With DFT-PBEsol, we obtain for disorder due to antisite defects in cubic scandium trialuminide (Al3Sc) [Pm-3m] (long-range order parameter 0.49, where 1 is ordered and 0 random) a minimum interatomic distance r_min for Sc-Sc pairs of 2.87 Å, a d_min(Sc–Al) of 2.79 Å and a minimum interatomic distance r_min for Al-Al pairs of 2.68 Å.